Compound & Case & Method & Remark & Transition level above valence band of amorphous InGa3Zn2O8 (+4/+3) [eV] & Transition level above valence band of amorphous InGa3Zn2O8 (+3/+2) [eV] & Transition level above valence band of amorphous InGa3Zn2O8 (+2/+1) [eV] \\
\hline
N on O's site with added H near the interface of amorphous HfO2 on amorphous InGa3Zn2O8 & 0.6 Å into the amorphous InGa3Zn2O8 from interface 1 & HISS & one site in one model; a metastable level in HSE06; the glass itself may hold the carrier; the passivant doesn't stay bonded at the defect; includes a wider rearrangement of the stack; the same calculation in HSE06 missed its lab check & 3.33 & 3.14 & 3.16 \\